DFT results

barium zirconium titanium oxide (Ba2ZrTiO6) (P4/mmm) (-1% biaxial strain in the (110) plane) was studied in PBE, where its cell volume per atom equals 13.9 Å3/atom.